Computed values

According to rev-vdW-DF2, isolated Sc atom on defective free-standing ML 1H-TaS₂ (one V_S, upper S sublayer) (landing site when arriving from above) has a Bader charge of Sc of 1.53 e, a Hirshfeld moment of Sc of 0.00 μB, a net spin moment of 0 μB, a shortest Sc-S distance of 2.35 Å and a shortest Sc-Ta distance of 3.17 Å.

At the r2SCAN + transition-state theory level, interstitial H in amorphous In-Ga-Zn oxide (In:Ga:Zn = 1:3:6) (154-atom sample no. 6) (remark: a learned potential made the glass; the activation energy is too high, to judge by measurements) shows a log10 of the defect's diffusivity in cm²/s (charge +1, at 100 °C) of -13.5, a log10 of the defect's diffusivity in cm²/s (charge +1, at 200 °C) of -10.9, a log10 of the defect's diffusivity in cm²/s (charge +1, at 300 °C) of -9.3 and a log10 of the defect's diffusivity in cm²/s (charge +1, at 400 °C) of -8.2.

According to optB88-vdW//r2SCAN+rVV10, the reaction [C11H19O2]* + HfCp(NMe2)3 → NMe2* + [C11H19O2]Hf(C5H5)(NMe2)2 (HfCp(NMe2)3 = (cyclopentadienyl)tris(dimethylamido)hafnium) at a full inhibitor layer of 2,2,6,6-tetramethyl-3,5-heptanedione (enol) (bound by Hthd + NH2* → C11H19O2* + NH3; 1.7 per nm²) on amorphous Si3N4 with 4.3 NH2 and 4.3 NH per nm² (1.16 nm² cell) (remark: not checked against measurements; from a constrained structure, not a true saddle; its edge-sharing tetrahedra may be unusually reactive; one patch of a glass that a learned potential made; the slab has a lower form) has a transition-state energy (relative to the separated reactants) of 6.69 eV and an activation barrier (from the adsorbed state) of 7.71 eV.

At the RPBE level, Ca₂MgPt₂ in Immm, No. 71 (remark: not checked against measurements) shows a ballistic conductance per area (across the (001) plane) of 0.374 ×10¹⁵ S/m², a ballistic conductance per area (across the (100) plane) of 0.495 ×10¹⁵ S/m², a ballistic conductance per area (across the (010) plane) of 0.541 ×10¹⁵ S/m², a ballistic conductance per area (across the (110) plane) of 0.524 ×10¹⁵ S/m², a ballistic conductance per area (across the (101) plane) of 0.499 ×10¹⁵ S/m² and a ballistic conductance per area (across the (011) plane) of 0.512 ×10¹⁵ S/m².

According to ωB97X-D3(BJ), gaseous Ti(NCO)4 (name: tetrakis(isocyanato)titanium) has a Hirshfeld charge on the Ti atom of 0.75 e and a Hirshfeld charge on each isocyanato ligand of -0.19 e.

According to r2SCAN, Zn on Ir's site next to a vacancy of Ir in fcc Ir in Fm-3m (in the lowest form on its migration path) (remark: the same calculation in PBEsol missed its lab check) has a lowest principal value of the elastic dipole (positive if it expands the crystal) of -13.5 eV, a middle principal value of the elastic dipole (positive if it expands the crystal) of -13.5 eV and a highest principal value of the elastic dipole (positive if it expands the crystal) of -11.8 eV.

According to HSE06 on r2SCAN geometries, an O atom (bonded to 3 Zn; 3.45 Å from the defect) at an O vacancy (charge 0; the missing O was bonded to 4 Zn; nearest metals Zn at 1.5 Å, Zn at 1.6 Å, Zn at 2.3 Å, Zn at 2.4 Å and Zn at 3.6 Å) in amorphous Ga-Zn mixed oxide with a molar Ga-to-Zn ratio of 1:5 (remark: such values missed their lab check; a learned potential made the glass) has a quadrupole coupling C_Q of ¹⁷O of 3.46 MHz.

At the r2SCAN level, an O atom (bonded to 2 In and 2 Zn; 3.65 Å from the defect) at interstitial H (charge -1; as a hydroxyl; nearest metals Zn at 2.6 Å, In at 2.7 Å, In at 2.8 Å, Zn at 2.9 Å and Zn at 2.9 Å) in amorphous In-Zn oxide (In:Zn = 1:3) (remark: not checked against measurements; a learned potential made the glass; it may ionize in a larger cell; metals trap two of the electrons, and in HSE06 such forms are almost never as stable as charge +1; without the cell's charged background, about 0.2 eV higher per unit of positive charge; with the core hole its sign may differ) shows an initial-state O 1s binding-energy shift (relative to its element's mean in the defect-free film) of -0.56 eV and an initial-state O 1s binding-energy shift (relative to the same atom without the defect) of 0.05 eV.

At the r2SCAN level, molecular O₂ at an interstitial site in a-InGaZnO₄ with a reduced density of 4.75 g/cm³ (cavity-adjacent position occupied in the 0 charge state by spin-triplet O₂, both O atoms uncoordinated by metal) (remark: a learned potential made the glass; not checked against measurements, and a related check on crystals missed; one site in one model; in a larger cell the conduction band may take its electrons) shows an effective correlation energy U of 0.33 eV.

At the LDA level, polar orthorhombic (Pca21) ZrO₂ with Ca on 3.12% of the cation sites and Mo on 3.12% of the cation sites (no applied stress, one quasirandom Zr₃₀CaMoO₆₄ supercell, single-domain homogeneous reversal by way of the T phase (P4_2/nmc)) (remark: the same calculation in r2SCAN+rVV10 missed its lab check; real films switch at far lower fields) shows an intrinsic coercive field from the path's steepest slope (forward) of 9.0 MV/cm and an intrinsic coercive field from the path's steepest slope (backward) of 8.9 MV/cm.

At the r2SCAN level, slip by 1/2[11̄0] on the (111) plane in Si in Fd3̄m, No. 227 (shuffle set) shows a slip vector length of 3.850 Å.

According to ωB97M-V//PBE0-D3(BJ), the gas-phase reaction Te(OEt)2 → Te(OEt) + OEt (remark: not checked against measurements) has a bond dissociation enthalpy at 298 K of 229.5 kJ/mol, a Gibbs energy of reaction at 298 K and 1 bar of 170 kJ/mol, a Gibbs energy of reaction at 500 K and 1 bar of 127 kJ/mol and a Gibbs energy of reaction at 700 K and 1 bar of 85 kJ/mol.

At the r2SCAN level, a metal with a share of the trapped electrons at an O vacancy holding one H (charge -1; with two electrons trapped on metals) in amorphous Ga-Zn oxide (Ga:Zn = 5:1) (remark: such values missed their lab check; a learned potential made the glass; most sites are probably less stable than at charge +1) shows a size of the quadrupole coupling C_Q of ⁷¹Ga (mean over 12 sites where that is Ga) of 25.6 MHz, a size of the quadrupole coupling C_Q of ⁷¹Ga (lowest of 12 sites where that is Ga) of 12.6 MHz, a size of the quadrupole coupling C_Q of ⁷¹Ga (highest of 12 sites where that is Ga) of 37.1 MHz, a scatter (1σ) of the size of the quadrupole coupling C_Q of ⁷¹Ga (over 12 sites where that is Ga) of 6.9 MHz, a size of the quadrupole coupling C_Q of ⁷¹Ga (mean over the 6 sites where it's bonded to 3 O) of 30.4 MHz and a size of the quadrupole coupling C_Q of ⁷¹Ga (mean over the 4 sites where it's bonded to 3 O and 1 H) of 24.0 MHz.

According to PBEsol, Er-substituted GaN in the layered hexagonal phase, kept flat, with Er at 50% cation-site occupancy (zero stress, one Ga₂₄Er₂₄N₄₈ special quasirandom structure (SQS)) (remark: not checked against measurements) has an energy relative to the wurtzite phase of 124.6 meV per formula unit.

According to optB88-vdW, C in P6₃/mmc, No. 194 (layered graphitic form, fully relaxed tensile deformation in the [0001] direction) has a true tensile stress (at 1% tensile strain) of 0.38 GPa, a true tensile stress (at 2.5% tensile strain) of 0.86 GPa, a true tensile stress (at 5% tensile strain) of 1.46 GPa, a true tensile stress (at 7.5% tensile strain) of 1.89 GPa, a true tensile stress (at 10% tensile strain) of 2.14 GPa and a true tensile stress (at 11.2% tensile strain) of 2.23 GPa.

At the r2SCAN-D4//ωB97X-D3(BJ) level, gaseous NiCpF (name: (cyclopentadienyl)fluoronickel) (remark: not checked against measurements; the double hybrid and the other functionals disagree) shows an adiabatic electron affinity of 1.08 eV.

At the r2SCAN level, Ba-substituted m-phase Hf₀.₅Zr₀.₅O₂ (P21/c) with a Ba cation fraction of 3.12% and a compensating O-vacancy fraction of 1.56% (coherent with the (111) plane of the polar phase at +1% biaxial strain, in its own most stable orientation, one SQS supercell (Zr₁₆Hf₁₅BaO₆₃)) (remark: not checked against measurements) shows a shortest edge of the pseudocubic cell of 4.958 Å, a middle edge of the pseudocubic cell of 5.132 Å and a longest edge of the pseudocubic cell of 5.320 Å.

At the r2SCAN+rVV10 level, the reaction Hf-O + HF → Hf-F + H-O of one molecule with one Hf-O bond in vitreous HfO₂ (search over bonds of this kind, lowest result) (remark: this method missed its lab check on reaction energies; a learned potential made the glass; the search is unsure in glasses with a metal; the attacked bond doesn't fully break) shows a reaction energy (from the free gas and the empty glass, negative if favourable) of -1.73 eV.

According to r2SCAN, Hᵢ–Hᵢ in α-Al₂O₃ in R3̄c, No. 167 (charge 0, Ci symmetry, local vibrational mode: the 3rd highest of 5, a hindered rotation of H2, far from harmonic) has a share of the mode's kinetic energy (on one of the defect's two H) of 0.51, a share of the mode's kinetic energy (on the other of the defect's two H) of 0.47 and an angle of the motion from the c axis (for one of the defect's two H) of 1 degrees.

At the r2SCAN with semicore states level, a Zn atom (bonded to 4 O at 1.93 to 2.11 Å) in amorphous In-Ga-Zn oxide (In:Ga:Zn = 1:1:2) (defect-free, quenched sample 1) (remark: such values missed their lab check; a learned potential made the glass) shows a quadrupole coupling C_Q of ⁶⁷Zn of 32.7 MHz.

At the r2SCAN+rVV10 level, perovskite SrTiO₃:Ca (4 Ca_Sr per 8 f.u.) (one quasi-random cell, (001) film clamped to the lattice of SrVO3, space group Pm, pseudocubic axes a ≤ b) (remark: this method missed its lab check; the perovskite cell's tilts and polarity may come from its cation order; for one orientation of the dopants; the cell is polar, so this may be a frozen ferroelectric's response; r2SCAN+rVV10 missed a lab check of how strain shifts anatase's soft mode; omits the quantum motion that keeps real SrTiO3 non-polar) shows a soft-mode frequency along a of 100 cm-1, a soft-mode frequency along b of 42 cm-1, a soft-mode frequency along c of 113 cm-1, a soft-mode share of the ionic permittivity along a of 0.21, a soft-mode share of the ionic permittivity along b of 0.20 and a soft-mode share of the ionic permittivity along c of 0.22.

According to r2SCAN + defect scattering theory, Cd_W in W in Im3̄m, No. 229 (remark: spin-orbit coupling would change it) has a residual resistivity in the dilute limit of 9.02 μΩ cm per at.%.

According to ωB97M-V//ωB97X-D3(BJ), the gas-phase reaction Al(CH3)3 + cyclo[NHSiH2NHSiH2] → Al(NHSiH2NHSiH2CH3)(CH3)2 (second reactant: a molecular model of a silazane ring of two Si; surface modeled: silicon nitride) (remark: not checked against measurements; the new group bends back onto the metal, which a surface may not allow; a structure keeps a stray imaginary mode) has a reaction enthalpy at 298 K of -164.2 kJ/mol, a Gibbs energy of reaction at 100 °C and 1 bar of -100.3 kJ/mol, a Gibbs energy of reaction at 200 °C and 1 bar of -83.5 kJ/mol, a Gibbs energy of reaction at 300 °C and 1 bar of -66.8 kJ/mol and a Gibbs energy of reaction at 400 °C and 1 bar of -50.4 kJ/mol.

At the rev-vdW-DF2 level, dissociation of adsorbed SiF₃N(CH₃)₂ into adsorbed SiF₂N(CH₃)₂ and an adsorbed F atom on Si-terminated IrSi(011) (axes b < a < c) (remark: not checked against measurements) shows a reaction energy (each species adsorbed separately) of -1.62 eV.